Calculated properties

crystal & functional & nearest-neighbour O_ads–Cu_surf distance [Å] & C–H bond distance in the adsorbate [Å] & C–O bond distance in the adsorbate [Å] \\
\hline
CH3O adsorbed on Cu(111) & rev-vdW-DF2 & 2.02 & 1.10 & 1.43 \\